DFT results

BaInTaO$_5$, thin (110)-oriented layer, about 11 Å thick (on the ordered crystal's own axes), with Pb for the outermost Ba
functional: WC
electron affinity: 3.6 eV

InGa3Al2As6 (space group Pm)
functional: HSE06
lattice constant a: 7.045 Å
lattice constant b: 4.069 Å
lattice constant c: 9.966 Å